DFT results

Rh3Al (P6_3/mmc) by r2SCAN+SOC → density of states within about 0.2 eV of the Fermi level 0.685 states/eV per atom